Q: What does r2SCAN+rVV10 give for a surface Si atom (bonded to 2 Si and Ge, and to Si of the adsorbate; 0.5 Å below the adsorbate-free surface's top heavy atom) beside reacted Si2H6 (split into SiH3 (on Si) and SiH3 (on Ge)) on clean Si0.5Ge0.5(100)-p(2×2) with buckled dimers (coverage 0.82 per nm²) (remark: one random arrangement of the alloy; other products may be lower)?
A: The Si-Si bond distance is 2.37 angstrom, the Si-Ge bond distance is 2.46 angstrom and the bond length from surface Si to adsorbate Si is 2.34 angstrom.